DFT results

clean Cu(100) surface after uptake of 7.9 H atoms/nm², removal of one surface atom as CuH(g), surface unit cell of 1.01 nm²
functional: rev-vdW-DF2//r²SCAN+rVV10
remark: not checked against measurements; a rebuilt layer, which a real surface needn't reach; an upper bound
minimum removal energy over the sites sampled, any ligands coming from the surface: 3.37 eV

HF-adsorbed Si(100) (θ = 5.1 HF/nm², clean starting surface: p(2×2), buckled dimers), removal of one surface atom as SiF4(g), surface unit cell of 1.18 nm²
functional: r²SCAN+rVV10
remark: not checked against measurements; a rebuilt layer, which a real surface needn't reach; an upper bound
minimum removal energy over the sites sampled, any ligands coming from the surface: 2.50 eV